Calculated properties

film of Ni₃P (110) on AlB2-type YSi₂ (10-10) by r2SCAN+rVV10 -> work of separation 2.82 J m-2, minimum interfacial distance 2.20 Å, work function of Ni₃P minus that of YSi₂ 0.32 eV
film of RuAs₂ (101) on Li₃TaO₄ (001) by r2SCAN+rVV10 -> work of separation 0.73 J m-2, minimum interfacial distance 1.94 Å, interface dipole potential step ΔV 0.97 eV
film of Y₂Si₂O₇ (110) on Ba₂NF (0001) by r2SCAN+rVV10 -> work of separation 1.18 J m-2, minimum interfacial distance 2.16 Å, interface dipole potential step ΔV 0.27 eV
NbGa₃/ZnSe (110) interface by r2SCAN with HSE06 band edges (remark: this method failed its lab check) -> n-type Schottky barrier height 0.99 eV, p-type Schottky barrier height 1.30 eV
InGaAs₂ (001) [zincblende (100)]/InP (100) heterostructure, coincidence cell 2 by r2SCAN+rVV10 with HSE06 band edges (remark: not checked against measurements) -> barrier height for holes going from InGaAs₂ to InP 0.50 eV, barrier height for electrons going from InP to InGaAs₂ -0.32 eV
film of TaO₂ (110) on NbSe₂ (0001) by r2SCAN+rVV10 -> work of separation 0.40 J m-2, minimum interfacial distance 2.75 Å, work function of TaO₂ minus that of NbSe₂ -1.64 eV
PdTe₂ contact to monolayer α-In₂Se₃ (tetrahedral In down) by r2SCAN+rVV10 with HSE06 band edges (remark: this method failed a lab check: a barrier's change between two contacts, against spectra) -> n-type Schottky barrier height 0.674 eV, p-type Schottky barrier height 0.864 eV
amorphous Ga2O3 on GaAs by dielectric-dependent PBE0 (remark: a learned potential made the glass; this method failed its lab check) -> computed Eg of the dielectric 4.686 eV
Hf2Pd on GaAs(001) by r²SCAN -> interface energy E_int 0.24 J m-2
Ru (11-20) contact to monolayer PtTe₂ by r2SCAN+rVV10 with HSE06 band edges (remark: the sheet didn't stay whole; this method failed a lab check: a barrier's change between two contacts, against spectra) -> n-type Schottky barrier height 1.265 eV, p-type Schottky barrier height -0.614 eV
amorphous La2Si2O7 on Si by r²SCAN (remark: a learned potential made the glass; this method failed its lab check) -> insulator density 4.480 g/cm^3, insulator's high-frequency relative permittivity ε∞ 3.163
Ta-terminated TaN (0001) (ε-TaN type) covered by Pb (111) by r2SCAN+rVV10 -> work of separation 3.05 J m-2, work of adhesion (capped at twice the metal surface energy) 0.93 J m-2, Young–Dupré contact angle 0 °, separation between the metal and substrate slabs 2.24 Å
junction between Al₀.₃₇₅Ga₀.₆₂₅As₀.₆₂₅P₀.₃₇₅ and AlAs₀.₅₆₂₅P₀.₄₃₇₅, pseudomorphic on GaAs(001) by HSE06+SOC -> barrier height for electrons going from Al₀.₃₇₅Ga₀.₆₂₅As₀.₆₂₅P₀.₃₇₅ to AlAs₀.₅₆₂₅P₀.₄₃₇₅ -0.351 eV, barrier height for holes going from Al₀.₃₇₅Ga₀.₆₂₅As₀.₆₂₅P₀.₃₇₅ to AlAs₀.₅₆₂₅P₀.₄₃₇₅ 0.386 eV, computed Eg(Al₀.₃₇₅Ga₀.₆₂₅As₀.₆₂₅P₀.₃₇₅) 1.879 eV, computed Eg(AlAs₀.₅₆₂₅P₀.₄₃₇₅) 1.914 eV
N-doped Ti₅Si₃(10-11)/Si(001) interface (N on Si site), 1.69 x 10^14 cm^-2 by r²SCAN (remark: another sort of site lies lower; an idealized interface; this method failed its lab check) -> electron Schottky barrier height 0.10 eV, SBH for holes 0.68 eV
CdSiAs₂ (110)/CuBr (110) heterostructure by r2SCAN+rVV10 (remark: this method missed its lab check) -> barrier height for holes going from CdSiAs₂ to CuBr -0.38 eV, barrier height for electrons going from CuBr to CdSiAs₂ -0.13 eV
ZrSiS contact to monolayer Sb₂Te₃ by r2SCAN+rVV10 -> unrelaxed work of adhesion 0.334 J m-2, sheet-to-surface distance 3.072 Å, contact work function 4.827 eV, vacuum level change (sheet-covered minus bare surface) -0.201 eV